DFT results

TaMo₂CN₂(112̄0) (#187), d_slab = 4.3 Å by optB88-vdW (remark: doubtful: it includes the strain energy of another functional's geometry) → surface energy 3.2 J/m^2
Hf₃Zr₄N₇ (#146), O_N center (site 2 of 3), on 1 of 14 sublattice sites by r²SCAN (remark: doubtful) → substitutional energy -1.3 eV
chalcopyrite CuGaS₂, Ta_Ga center, on 1 of 8 sublattice sites by SOGGA → substitutional energy 1.7 eV
Mo₈Cr (#139) by GGA-PBEsol → formation enthalpy 0.0 eV per atom
Hf₃S₄Se₂ (#157) by rVV10 → bulk elastic modulus 38 GPa
Ca₂CdAsBi(100) (#36), d_slab = 6.7 Å by r²SCAN → surface energy 0.8 J/m^2
RuCoNi(100) (#12), d_slab = 5.2 Å by GGA-PBEsol → net magnetization 0.4 Bohr magnetons per atom
In₄B₄P₂Sb₃As₃ (#42) by r²SCAN → formation enthalpy 0.1 eV per atom